First-principles data

When gaseous MgHEt (name: ethylhydridomagnesium) is calculated with ωB97M-V without VV10//ωB97X-D3(BJ), the dipole moment is 0.55 D.

When a C atom (in C2H5S; bonded to 3 H and C) of reacted EtSH (split into C2H5S (on Mo) and H (on Mo)) on Mo(110)-(2×1) with 0.5 ML of O in threefold hollow sites (0.89 nm⁻² coverage) is calculated with PBEsol ΔSCF on r2SCAN+rVV10 geometries (remark: its lab check passed, but had no case like this; other products may be lower; the hole is probably overscreened in this small cell), the core-level C 1s binding energy (from the Fermi level, calibrated to one measured line) is 284.93 eV.

When the dipolar dissociation (DD) channel e⁻ + CoBr3 → Br⁻ + [CoBr2]⁺ + e⁻ (gas phase) is calculated with CCSD(T)//ωB97X-D3(BJ) (remark: not checked against measurements; some of this molecule's thresholds have a large triples correction; a ground state's spin is unsure), the thermochemical threshold energy at 0 K is 8.27 eV.

When *NH3 → *NH2 + *H over Ir(211) is calculated with RPBE//rev-vdW-DF2, the activation barrier from the adsorbed reactant is 0.99 eV and the energy of the transition state relative to the gas-phase reactant is 0.04 eV.

When an O atom (bonded to 2 Ga and 1 Zn at 1.81 to 2.09 Å) in low-density amorphous InGaZnO4 (5.24 g/cm³) (quenched sample no. 1, free of defects) is calculated with HSE06 on r2SCAN geometries (remark: such values missed their lab check; a learned potential made the glass), the quadrupole coupling C_Q of ¹⁷O is 5.61 MHz.

When the reaction Al(CH3)3(g) → Al(CH3)2* + CH3* (dissociative adsorption) at two atoms of one trimer (bare As and bare As) on clean GaAs(111)B-(2×2) surface (1.66 nm² slab cell) is calculated with r2SCAN+rVV10 (remark: this method missed its lab check on barriers), the activation barrier (from the adsorbed state) is 1.44 eV, the transition-state energy (relative to the separated reactants) is 0.83 eV, the reverse barrier is 1.73 eV and the overall barrier (largest rise from any state to a later one) is 1.44 eV.

We ran r²SCAN on antimony substituting for phosphorus (Sb(P)) in c-boron monophosphide (charge state q = 0) and found that its distance from Sb to B (the 4 nearest B) is 2.17 Å and its stretching force constant between Sb and B (the 4 nearest B) is 11.3 eV/Å².

We ran GGA-PBEsol on randomly distributed substitutional Pd on Al sites in AlPd [P213] (6.2 defects per 100 lattice sites, i.e. 12% of the Al sublattice) and found that its typical distance from Al to the nearest Al is 2.96 Å, its typical distance from Al to the nearest Pd is 2.52 Å and its typical distance from Pd to the nearest Pd is 2.73 Å.

We ran r2SCAN on r2SCAN+rVV10 geometries on a C atom (bonded to O and Mo; one of 6 alike) of intact adsorbed Mo(CO)6 on fluorinated (-111) facet of m-HfO2 (θ_F = 18.3 nm⁻²) (0.76 nm⁻² coverage) (remark: the surface is metastable, as it has a lower form; a bond of the surface opens) and found that its Bader charge of C (ground state) is 0.94 e, its Bader charge of C (with the core hole, counting its charge) is 0.41 e, its adsorbate's gain of Bader electrons with the core hole (which overstates the charge transfer) is 0.05 and its range of the initial-state C 1s shifts over the like atoms (highest less lowest) is 0.61 eV.

We ran GGA-PBEsol on wurtzite Al0.67Sc0.33N with B on 16.7% of the cation sites ((0001) film at -2% biaxial strain, one quasi-random Al24Sc16B8N48 cell) (remark: not checked against measurements) and found that its lattice constant a is 3.158 Å and its lattice constant c is 4.934 Å.

When O in place of one Ti atom 0.2 Å below the Si/Ti-terminated Ti5Si3(0001) surface (O relaxes off the site) is calculated with rev-vdW-DF2 (remark: this method missed its lab check on pure metals), the substitution energy (O taken from gaseous H2O minus H2, Ti returned to solid Ti) is -1.63 eV.

When CH3CH(a) → CH3(a) + CH(a) on the ruthenium (0001) surface is calculated with rev-vdW-DF2 (remark: not checked against measurements), the reaction energy (each species adsorbed separately) is -0.50 eV.